First-principles data

PtMoHf2Si2(110) surface in Pmc2_1, No. 26, 10.1-Å-thick slab by HSE06 (remark: doubtful: it includes the strain energy of another functional's geometry) => γ_surf 2.5 J/m²
Bi2FeF8(010) surface in C2/m, No. 12, 11.0-Å-thick slab by r²SCAN => γ_surf 0.4 J/m²